| compound | case | theory | remark | ε(-1/-2) − E$_{VBM}$, Ge [eV] |
|---|---|---|---|---|
| O_i in the interfacial region of HfO$_2$ on Ge(001) | 0.5 Å into the Ge from interface 1, the upper (001) face of Ge against HfO2, bonded to 2 Ge at charge +2, bonded to 1 Ge + 1 Hf at charge -2 | TASK | one site in one model; a metastable level in HSE06; the defect moves or rebonds away from this site; its depth differs with its charge; the same calculation in HSE06 missed its lab check | 0.18 |